Simulation summary

Crystal & Space group & System & Functional & Remark & Result & measured \\
\hline
hexagonal close-packed rhodium & - & (0001) slab, film thickness 13.2 Å & PBE & - & work function 5.19 eV & Rh (phase not stated): work function = 4.8 eV (value at 0 K, vacuum thermionic emission) \\
Pb3SnS4 & P4/mmm & - & r2SCAN & - & lattice constant a 4.199 Å; lattice constant c 11.87 Å & - \\
TiAlO3 & R3c & - & PBEsol & - & volume 9.5 Å³/atom & - \\
gallium antimonide (GaSb) & I$\bar{4}$m2 & (100) slab, film thickness 8.3 Å & PET-MAD-S 1.6 (machine-learned potential) & - & surface energy 0.49 J/m2 & - \\
MoSTe & R3m & two-dimensional structure, 1L & WC & doubtful & ionization energy 5.93 eV & - \\
wurtzite aluminum arsenide & - & (11$\bar{2}$0) slab, film thickness 8.1 Å & HSE06 & - & electron affinity 3.55 eV & AlAs (zincblende, F-43m): electron affinity = 3.51 eV (298 K) \\
boron nitride (BN) & - & film with its surfaces parallel to the (110) planes, t ≈ 8 Å, outermost B atoms replaced with Ga & PBEsol & - & mean distance to the nearest neighbour 1.609 Å; height between the outermost atoms 7.085 Å; distance from a replaced site to the nearest atom of the rest of the film 1.898 Å & - \\
Sn4S5Se3 & Pm & sheet, 1 layer & PBE+D3(BJ) & doubtful & ionization energy 6.10 eV & - \\